[DFT (PBE)] α-quartz SiO2: lattice parameter a = 5.022 Å, cell length c = 5.511 Å, volumetric mass density = 2.487 g/cm3, mean NN distance = 1.626 Å, closest atom–atom distance = 1.626 Å; vs measured: a = 4.9, c = 5.39 Å (α quartz, 298 K), density 2.65 g/cm³ (β-quartz (low-temperature, trigonal), 298 K)